- palladium ditelluride (P-3m1, #164), point defect Au<sub>Pd</sub>, substituted fraction x = 1/9: rev-vdW-DF2 substitutional energy 0.71 eV
- AlGa<sub>5</sub>N<sub>5</sub>As (P3m1, #156), point defect Cd<sub>Ga</sub> (site 1 of 5), substituted fraction x = 1/20: DFT (r2SCAN) (remark: doubtful) substitutional energy 1.44 eV
- B2 AlIr (Pm-3m, #221), point defect As<sub>Ir</sub>, substituted fraction x = 1/16: DFT (r2SCAN) substitutional energy 3.91 eV
- Ga<sub>7</sub>N<sub>3</sub>As<sub>4</sub> (R3, #146), point defect S<sub>N</sub>, substituted fraction x = 1/6: DFT (r2SCAN) substitutional energy 0.03 eV
- V<sub>2</sub>MgO<sub>4</sub> (Imma, #74), point defect Ag<sub>Mg</sub>, substituted fraction x = 1/4: hybrid DFT (HSE06) (remark: doubtful: it includes the strain energy of another functional's geometry) substitutional energy 6.47 eV
- AuMg<sub>3</sub>N (Pm-3m, #221), point defect O<sub>N</sub>, substituted fraction x = 1/8: DFT (PBEsol) (remark: doubtful) substitutional energy -3.12 eV
- SrCa3Zn2 (P4mm), Au substituting for Zn (next to 4 Ca and 4 Sr), 1 in 8: OFR2 (remark: doubtful: it includes the strain energy of another functional's geometry) substitutional energy -1.10 eV
- PbZr<sub>2</sub>Ba<sub>3</sub>O<sub>9</sub> (P-3m1, #164), point defect Ta<sub>Zr</sub>, substituted fraction x = 1/6: MACE-MPA-0 (machine-learned potential) substitutional energy 0.01 eV
- Ga<sub>2</sub>Au<sub>2</sub>Sr (Cmme, #67), point defect Al<sub>Ga</sub> (5-fold site), substituted fraction x = 1/12: DFT (r2SCAN) substitutional energy -0.18 eV
- cesium hexachloroniobate(V) (R-3m, #166), point defect Sn<sub>Nb</sub>, substituted fraction x = 1/4: mBEEF substitutional energy 4.16 eV
- In<sub>3</sub>Te<sub>4</sub> (R-3m, #166), point defect Sn<sub>In</sub> (site 1 of 2), substituted fraction x = 1/12: optPBE-vdW (remark: doubtful) substitutional energy 0.10 eV
- Au2AgSn (P4/mmm), Pt substituting for Ag, 1 in 8: DFT (r2SCAN) substitutional energy -0.16 eV
- Ta3Mo5 (P4/mmm), W substituting for Mo (next to 2 Mo and 6 Ta), 1 in 20: DFT (PBEsol) substitutional energy 0.12 eV
- L12 Ni3Fe (Pm-3m), Rh substituting for Fe, 1 in 8: DFT (PBEsol) substitutional energy 0.66 eV
- chalcopyrite cadmium germanium arsenide (I-42d, #122), point defect Ir<sub>Ge</sub>, substituted fraction x = 1/8: DFT (r2SCAN) substitutional energy 1.03 eV
- NiCoFeB<sub>3</sub> (Cm, #8), point defect Li<sub>Ni</sub> (site 2 of 2), substituted fraction x = 1/6: DFT (r2SCAN) substitutional energy 0.64 eV
- purple plague (AuAl<sub>2</sub>), point defect Ni<sub>Au</sub>, substituted fraction x = 1/8: DFT (r2SCAN) substitutional energy 0.06 eV
- AlGa<sub>3</sub>In<sub>2</sub>As<sub>6</sub> (P-4m2, #115), point defect Cd<sub>Ga</sub> (site 2 of 2), substituted fraction x = 1/6: DFT (PBEsol) substitutional energy 0.99 eV
- IrLa<sub>2</sub>Ca<sub>2</sub> (P2/m, #10), point defect Pt<sub>Ir</sub>, substituted fraction x = 1/6: MACE-MPA-0 (machine-learned potential) substitutional energy -0.69 eV
- HfZrTaSi6 (P2), W substituting for Ta, 1 in 4: hybrid DFT (HSE06) (remark: doubtful: it includes the strain energy of another functional's geometry) substitutional energy 0.70 eV
- Cr<sub>2</sub>MgTe<sub>4</sub> (I4<sub>1</sub>/amd, #141), point defect Co<sub>Cr</sub>, substituted fraction x = 1/8: hybrid DFT (HSE06) (remark: doubtful: it includes the strain energy of another functional's geometry) substitutional energy 1.29 eV
- InGa4As4Sb (Imm2), Se substituting for Sb, 1 in 5: DFT (PBEsol) (remark: doubtful) substitutional energy -0.61 eV
- La<sub>2</sub>MgSiO<sub>6</sub> (R-3, #148), point defect Cu<sub>Mg</sub>, substituted fraction x = 1/7: PET-OMat-S (machine-learned potential) substitutional energy 5.23 eV
- ZnCa (R-3m, #166), point defect Li<sub>Zn</sub>, substituted fraction x = 1/14: SevenNet-0 (machine-learned potential) substitutional energy 0.60 eV
- ZnPdLaGe<sub>2</sub> (I-4m2, #119), point defect Ga<sub>Zn</sub>, substituted fraction x = 1/5: optPBE-vdW substitutional energy 0.23 eV
- AlSc<sub>4</sub>YN<sub>6</sub> (Cm, #8), point defect Se<sub>N</sub> (next to 1 Al, 3 Sc and 2 Y), substituted fraction x = 1/12: WC (remark: doubtful: it includes the strain energy of another functional's geometry) substitutional energy 3.62 eV
- MgHOF (Pnma, #62), point defect Cl<sub>O</sub>, substituted fraction x = 1/8: SevenNet-0 (machine-learned potential) substitutional energy 3.88 eV
- MgBa<sub>2</sub>H<sub>6</sub> (Fm-3m, #225), point defect Sb<sub>Mg</sub>, substituted fraction x = 1/8: DFT (r2SCAN) substitutional energy 4.88 eV
- In<sub>6</sub>P<sub>2</sub>AsSb<sub>3</sub> (Pm, #6), point defect Te<sub>Sb</sub> (site 3 of 3), substituted fraction x = 1/6: DFT (r2SCAN) (remark: doubtful) substitutional energy -0.01 eV
- ordered Hg<sub>0.5</sub>Zn<sub>0.5</sub>Se (I-42d, #122), point defect Ag<sub>Zn</sub>, substituted fraction x = 1/8: r2SCAN+D3(BJ) substitutional energy 2.05 eV
- Hf<sub>3</sub>Te<sub>2</sub> (I4/mmm, #139), point defect Cd<sub>Hf</sub> (10-fold site), substituted fraction x = 1/15: MACE-MPA-0 (machine-learned potential) (remark: doubtful: it includes the strain energy of another functional's geometry) substitutional energy 0.99 eV
- AlPd<sub>3</sub>Sr<sub>2</sub>Si<sub>4</sub> (C222, #21), point defect Ag<sub>Pd</sub> (5-fold site), substituted fraction x = 1/9: MACE-MPA-0 (machine-learned potential) substitutional energy 1.38 eV